## an O vacancy with added 2 H near the interface of amorphous Al2O3 on amorphous InGaZn4O7, 0.2 Å into the amorphous Al2O3 from interface 1
r2SCAN results
remark: one site in one model; a nearby site is lower; a lower state of another sort isn't counted; a lower structure may be missing; the passivant doesn't stay bonded at the defect; not checked against measurements
Eb (positive = bound) vs. 2 isolated interstitial H atoms 6.9 Å into a-InGaZn4O7, EF at the VBM of a-InGaZn4O7: -2.25 eV